## MnCo₂CuN (space group #10), Zn-on-Cu substitution (ZnCu), sublattice concentration 1/6
DFT-PBEsol results
length of lattice vector a: 3.690 Å
lattice parameter b: 3.686 Å
c lattice constant: 3.714 Å
average distance from the dopant site to its 12 nearest neighbors: 2.608 Å
volumetric strain based on volume per atom: 0.094 %

## SrCdAsI (space group #166), 2D sheet, 1-layer-thick film
DFT-r2SCAN results
electron affinity: 4.63 eV